DFT results

Ti2Ta5W2Hg2B16 (R-3m), (0001) surface / the study of adsorption in HSE06+D4 (starting from r2SCAN's structures) / adsorption energy of O by HSE06+D4 2.37 eV